| compound | case | theory | angle at the oxygen atom between its bonds to Si and Hf [°] |
|---|---|---|---|
| β-N4Si3 | complex formed by an O interstitial and Si-site Hf, charge -2, C1 but nearly Cs symmetry, atom: the defect's O, with 1 Si and 1 Hf as neighbours | DFT (r2SCAN) | 132 |